DFT results

[r2SCAN meta-GGA] 3C-SiC:Al (F-43m, 1.56% of Si sites, [Al] = 7.6×10²⁰ cm⁻³), periodic array of neutral dopants, at the undoped r2SCAN lattice, site symmetry -43m (remark: not checked against measurements): mean radius R1 of the first coordination shell of Al = 1.974 Å, Al off-center displacement = 0.00 Å, average nearest-neighbor distance of the replaced atom in the undoped crystal = 1.887 Å